LDA gives trigonal ordered Hf0.5Zr0.5Se1.5Te0.5 [P3m1] (biaxially strained by +0.5% in the (0001) plane) a calculated energy gap of 0.00 eV.
LDA gives trigonal ordered Mg0.5Zn0.5O [P-3m1] (-2.4% strain applied along the [11-20] axis) a calculated energy gap of 1.81 eV. When Mg0.5Zn0.5O (alloy) is measured, the band gap is 4.5 eV (film).
TASK gives trigonal Sc3C2Cl [P-3m1] a calculated energy gap of 1.14 eV.
r2SCAN predicts that cubic ordered Rb0.5Li0.5TaO3 [Fm-3m] has a calculated energy gap of 2.66 eV.
PBE predicts that Y2MgZrO6 [P21/c] has a calculated energy gap of 3.87 eV.
HSE06@PBE predicts that rhombohedral ZnZrI6 [R3] (under +4.5% shear between [11-20] and [1-100]) has a calculated energy gap of 2.40 eV.
PBE gives rhombohedral ordered Ga0.5Al0.5P0.25Sb0.75 [R3m] a calculated energy gap of 0.00 eV.
PBE+D3(BJ) gives HfF4 [P2/c] a calculated energy gap of 6.37 eV.